Q: What does r²SCAN+rVV10 give for the reaction Hf-O + CH3OH → Hf-OCH3 + H-O of one molecule with one Hf-O bond in amorphous HfSiO4 (at one 2.02 Å bond picked as typical, with the attacked Hf bonded to 6 O, and the leaving O to 3 Hf at angles of 113° and 147° to the bond) (remark: a learned potential made the glass; other bonds change too)?
A: The ΔE_ZPE (free gas + empty glass → pre-reactive complex) is 0.14 eV.

Task: estimate the r²SCAN+rVV10 result for a w-Al0.67Sc0.33N(0001) capacitor (Mo(110) electrodes, shorted, V = 0) (8 cation planes thick, ordered alloy with zigzag chains of the rarer cation, bcc Mo strained to fit the film, abrupt single-domain model, with Ru in place of the metal of the electrode's first plane at its top interface, polarized toward the top interface, at the interface that the polarization points away from) (remark: not checked against measurements; an electrode reconstructed).
Answer: N_contacts/A for N(film)–Mo(electrode) 19.3 per nm², min. contact length (film N to electrode Mo) 2.07 Å, average N(film)–Mo(electrode) bond length 2.33 Å, N_contacts/A for Al(film)–Mo(electrode) 13.3 per nm², min. contact length (film Al to electrode Mo) 2.66 Å and average Al(film)–Mo(electrode) bond length 2.92 Å